Calculated properties

r2SCAN+rVV10 run on LiAg3Si2O6 (space group Pc) finished: formation energy = -1.85 eV/atom
r2SCAN run on Tc2Os3C (space group P-6m2) finished: formation energy = -0.04 eV/atom
r2SCAN+rVV10 run on AlAs7 (space group P212121) finished: formation energy = 0.01 eV/atom
r2SCAN run on Sc2AsS (space group R-3m) finished: formation energy = -1.87 eV/atom